DFT results

When Zn substituting for Al (site 1 of 2) in Al2TaNbO8 in Cm (1 in 6) is calculated with PBEsol, the net spin magnetic moment per cell is 1 μ_B and the maximum site-projected spin moment is 0.250 μ_B.
We ran r2SCAN+D3(BJ) on P replacing S (site 1 of 3) in TaWS3Se in P3m1 (16.7% P) and found that its average DOS within approximately ±0.4 eV of the Fermi level is 0.327 states/eV per atom.
When yttrium niobate in P2/c is calculated with SevenNet-0 (machine-learned potential), the frequency of the lowest Γ-point optical mode (negative values denote imaginary frequencies) is 121.1 cm^-1.
We ran r2SCAN+rVV10 on a sheet of I-Cu2WS4 in I-42m (4 layers) and found that its electron affinity is 4.21 eV.
When O replacing F in rock-salt lithium fluoride (1 in 16) is calculated with SevenNet-l3i5 (machine-learned potential), the substitution energy E_sub is 4.01 eV.
When the TiMoN2(11-20) surface in P-6m2 (4.3 Å film) is calculated with LDA, the average DOS within approximately ±0.2 eV of the Fermi level is 0.671 states/eV per atom.
We ran HSEsol on a neutral missing Ge atom in GeSi2O6 in C2 (36-atom cell) and found that its computed widest DOS gap near the Fermi level EF is 3.025 eV, its computed HOMO-LUMO gap is 2.929 eV, its net spin magnetic moment per cell is 4 μ_B and its maximum site-projected spin moment is 0.691 μ_B.
We ran EAM (force field) on FeCoNi in P3m1 and found that its V/N is 11.2 A^3/atom.